First-principles data

With PET-OMAD-S (machine-learned potential), we obtain for the Ta-Ti-V-W compound TaTiV3W (R3m) an energy of mixing from Ta2V3W and Ti2V3W in the R-3m structure of 1.101 meV/atom.